## triclinic GaAlNP in P1, no. 1, uniaxial [100] strain of +1.5%
HSE06 results
volume: 15 Å3/atom

## cubic AlLiRb2F6 in Fm-3m, no. 225
LDA results
calculated energy band gap: 7.4 eV

## tetragonal Pt4Os in I4/m, no. 87
PBEsol results
compression modulus: 318 GPa

## CrAl2Ga2 in Fmmm
SCAN results
calculated energy band gap: 0.0 eV

## orthorhombic RhNi5Sc2B4 in Cmmm, no. 65
HSE06 results
electronic density of states near the Fermi level (within about 0.4 eV): 0.342 states/eV per atom
VRH shear modulus G: 120.2 GPa
E_Hill: 305.1 GPa
maximum phonon frequency at Γ (simulation cell): 715.0 cm-1
Poisson's ratio (Voigt–Reuss–Hill average): 0.269
isotropic aggregate V_P: 7.441 km s⁻¹

## tetragonal Ga2CuLaAg in I-4m2, no. 119, using the MgLaCuGa2 cell parameters
r2SCAN results
ρλ along the c-axis: 11.39 10⁻¹⁶ Ω m²

## tetragonal AlCa2Ba in P4/mmm, no. 123, using the BaCa2Mg cell parameters
HSE06 results
calculated energy band gap: 0.0 eV

## Ga4PAs2Sb in R3m
PBEsol results
lowest zone-center optical phonon frequency (negative if imaginary): 40.63 cm-1
average κ_L at 300 K: 19.28 W m-1 K-1
in-plane (⊥ c) lattice thermal conductivity at 300 K: 21.55 W m-1 K-1
κ_L along the c axis at 300 K: 14.76 W m-1 K-1
isotopically pure lattice thermal conductivity κ_pure at 300 K, averaged over x, y and z: 19.70 W m-1 K-1

## orthorhombic Pb4Se2STe in Cmmm, no. 65
HSE06 results
calculated min. direct gap: 0.742 eV

## tetragonal AgCu3Ca8 in P422, no. 89
PBEsol results
compression modulus: 32 GPa

## tetragonal Zn2ScSb in I4/mmm, no. 139
r²SCAN+SOC results
electronic density of states near the Fermi level (within about 0.2 eV): 0.545 states/eV per atom
average v_F: 6.178 10⁵ m/s

## hexagonal W6Ge2P in P-62m, no. 189
PBEsol results
electronic density of states near the Fermi level (within about 0.2 eV): 0.792 states/eV per atom